Computed values

| formula | space group | system | method | remark | result | measured |
|---|---|---|---|---|---|---|
| HfTiO4 | P2/c | -0.5% axial strain in the [001] direction | DFT-PBE | - | unit-cell edge length a 4.783 angstrom; cell parameter along the b axis 5.619 angstrom; unit cell dimension c 5.055 angstrom; density ρ 7.103 g cm⁻³; avg. NN distance r_NN 1.942 angstrom; shortest Ti nearest-neighbour distance 1.898 angstrom | unstrained HfTiO4 (Pbcn): density = 7.21 g/cm³ |
| KLaTi2O6 | Pmm2 | using the KLaHf2O6 cell parameters | DFT-r2SCAN | - | effective mass of electrons 1.48 m₀ | - |
| TaNbN2 | Imm2 | - | DFT-r2SCAN | - | Hill shear modulus 257.2 GPa; isotropic Young's modulus in the Voigt–Reuss–Hill (VRH) scheme 617.6 GPa; Poisson's ratio (Voigt–Reuss–Hill average) 0.201; polycrystalline longitudinal elastic wave velocity v_l 7.703 km s⁻¹; polycrystalline transverse sound velocity 4.713 km s⁻¹; Debye temperature from elastic wave velocities 700.4 K | - |
| BaHfTi2O7 | Imma | 12 GPa | DFT-r2SCAN | - | unit-cell edge length a 6.774 angstrom; cell parameter along the b axis 7.260 angstrom; unit cell dimension c 10.38 angstrom; density ρ 6.811 g cm⁻³; avg. NN distance r_NN 1.983 angstrom; shortest Ti nearest-neighbour distance 1.816 angstrom | - |
| Al4As3PO16 | I-4 | - | DFT-PBE | - | computed bandgap 4.35 eV | - |
| TiTaAl2 | P4/mmm | - | SCAN | doubtful | average band velocity magnitude at E_F 4.146 10⁵ m/s | - |
| Li2VSe2 | P-4m2 | - | HSEsol | - | computed bandgap 0.00 eV | - |
| zinc-blende GaP | F-43m | - | DFT-PBEsol | - | formation energy -0.41 eV atom⁻¹ | formation enthalpy = -24.4 kcal/mol (sphalerite, 298 K, dissociation pressure) |
| PbGe | F-43m | - | DFT-PBEsol | without LO-TO splitting | ω_max(Γ) 179 cm^-1 | - |
| TiSiC2 | R3m | - | rSCAN | - | formation energy -0.22 eV atom⁻¹ | - |
| Ta2NbC3 | I4/mmm | - | PET-OMat-S (machine-learned potential) | - | lowest optical-branch frequency at the BZ center (negative for an imaginary mode) 127.4 cm^-1 | - |
| Si2GeO6 | C222 | -2% biaxial strain in the (010) plane | PBE+D3(BJ) | - | energy relative to the unstrained structure 6.196 meV atom⁻¹; mean in-plane stress σ_∥ (positive = tensile) -3.379 GPa | - |
| LuWAs3 | R-3c | - | TPSS | - | DOS near E_F (about ±0.2 eV) 0.607 states/eV per atom | - |
| BaSiO3 | Amm2 | (001) biaxial strain, ε = +1% | RPBE | - | average volume per atom 14.3 A^3/atom | - |
| Al4P3As | Pm | (100) biaxial strain, ε = +1.5% | DFT-PBEsol | - | maximum first-shell Al–neighbour separation r_max 2.477 angstrom; out-of-plane strain ε_⊥ for the (100) orientation -1.026 % | - |
| ZrCrCu6 | Pmm2 | - | MACE-MPA-0 (machine-learned potential) | - | average volume per atom 13.7 A^3/atom | - |